First-principles data

Pd4SnSb [C2/m] by r²SCAN -> nearest-neighbour Pd–Sb distance 2.66 Å, nearest-neighbour Pd–Sn distance 2.71 Å
CeCuAl [P-62m] by r²SCAN -> nearest-neighbour Cu–Al distance 2.66 Å, nearest-neighbour Ce–Cu distance 2.98 Å
K2EuTa5O15 [Pbam] by r²SCAN -> nearest-neighbour Ta–O distance 1.90 Å, nearest-neighbour Eu–O distance 2.53 Å, nearest-neighbour K–O distance 2.82 Å
CrRhGa2 [Fm-3m] by r²SCAN -> nearest-neighbour Cr–Ga distance 2.63 Å, nearest-neighbour Rh–Ga distance 2.63 Å
Ca2RuN3 [Cmce] by r²SCAN -> nearest-neighbour Ru–N distance 1.86 Å, nearest-neighbour Ca–N distance 2.33 Å
Cs2SrSnBr6 [P4/mmm] by r2SCAN+rVV10 -> nearest-neighbour Sn–Br distance 2.89 Å, nearest-neighbour Sr–Br distance 2.92 Å, nearest-neighbour Cs–Br distance 4.09 Å
YPd7Zn5 [Imm2] by r²SCAN -> nearest-neighbour Pd–Zn distance 2.53 Å, shortest Zn–Zn distance 2.57 Å, nearest-neighbour Y–Pd distance 2.95 Å
C5H18N2O21Se6V3 [P1] by r2SCAN+U+rVV10 -> nearest-neighbour H–O distance 0.99 Å, nearest-neighbour N–H distance 1.03 Å, nearest-neighbour H–C distance 1.09 Å, nearest-neighbour V–O distance 1.59 Å, nearest-neighbour O–Se distance 1.66 Å
Y2FeGaC [P4/mmm] by r²SCAN -> nearest-neighbour Fe–C distance 1.88 Å, nearest-neighbour Y–C distance 2.49 Å, nearest-neighbour Y–Ga distance 3.12 Å
TiPtAuZn [F-43m] by r²SCAN -> nearest-neighbour Pt–Zn distance 2.72 Å, nearest-neighbour Ti–Au distance 2.72 Å, nearest-neighbour Ti–Pt distance 2.72 Å
ordered LiScAuIn0.5Al0.5 [P-4m2] by r²SCAN -> nearest-neighbour Au–Al distance 2.75 Å, nearest-neighbour Sc–Au distance 2.75 Å, nearest-neighbour Li–Sc distance 2.78 Å, nearest-neighbour Li–In distance 2.85 Å
Sr3IrAu [C2/m] by r²SCAN -> shortest Ir–Ir distance 2.43 Å, nearest-neighbour Sr–Ir distance 2.91 Å, nearest-neighbour Sr–Au distance 3.19 Å